Computed values

Sr2CaPbS4 (P2/m); PET-OMAD-S (machine-learned potential); E_f: -1.8 eV atom⁻¹
Zr2TaN3 (Immm); LDA (remark: doubtful: it includes the strain energy of another functional's geometry); E_f: -1.9 eV atom⁻¹
Ga3AlAs2Sb2 (P3m1); HSE (remark: doubtful: it includes the strain energy of another functional's geometry); E_f: -0.4 eV atom⁻¹
RbNa2H3 (Immm); r²SCAN; E_f: -0.3 eV atom⁻¹
Nb3Zn2 (I4/mmm); MACE-MPA-0 (machine-learned potential); E_f: 0.0 eV atom⁻¹
KRbNa2ZrTe4 (P2); HSE; E_f: -1.1 eV atom⁻¹
BaSrPtCl (P21/m); optB88-vdW (remark: doubtful: it includes the strain energy of another functional's geometry); E_f: -1.5 eV atom⁻¹
K2RhO2F (P-3m1); WC (remark: doubtful: it includes the strain energy of another functional's geometry); E_f: -1.6 eV atom⁻¹
HfSnS4 (C2/m); HSE06+D3(BJ); E_f: -1.2 eV atom⁻¹
Y2Co2SiGe (Imma); PET-OMat-S (machine-learned potential); E_f: -0.7 eV atom⁻¹
Hf4AlSiC2 (P-6m2); vdW-DF3-opt1 (remark: doubtful: it includes the strain energy of another functional's geometry); E_f: -0.8 eV atom⁻¹
ScAgTe2 (P-3m1); PET-OMAD-S (machine-learned potential); E_f: -0.8 eV atom⁻¹
Ga2SeS (R3m); PBEsol+D3; E_f: -0.7 eV atom⁻¹
Al3BP3As (Pmm2); PET-OMat-S (machine-learned potential); E_f: -0.3 eV atom⁻¹
CoSi2 (I4/mcm); HSE; E_f: -0.2 eV atom⁻¹; vs experimental value: CoSi2 (Fm-3m): formation enthalpy = -102.93 kJ/mol
Ti3GeTe8 (P2); HSE; E_f: -0.5 eV atom⁻¹
LiNbIrTl (F-43m); PET-MAD-S 1.6+D3(BJ) (machine-learned potential); E_f: -0.2 eV atom⁻¹
WMo2VC4 (Pmm2); r²SCAN-L (remark: doubtful: it includes the strain energy of another functional's geometry); E_f: -0.2 eV atom⁻¹
BeInAlTe4 (I-4); MACE-MPA-0 (machine-learned potential); E_f: -0.4 eV atom⁻¹
SnSi5P6 (Cm); SevenNet-0 (machine-learned potential) (remark: doubtful: it includes the strain energy of another functional's geometry); E_f: -0.1 eV atom⁻¹
Nb2CuSi2 (Immm); MS-PBEl; E_f: -0.5 eV atom⁻¹
TiSn2O6 (P-31m); HSE; E_f: -2.0 eV atom⁻¹
AgAsSe2 (R3m); r²SCAN; E_f: -0.1 eV atom⁻¹; vs experimental value: AgAsSe2 (phase not stated): formation enthalpy = -54.4 kJ/mol, or -0.141 eV/atom (298 K, EMF)
RbSnH (Ama2); RPA@r²SCAN (remark: doubtful: it includes the strain energy of another functional's geometry); E_f: -0.2 eV atom⁻¹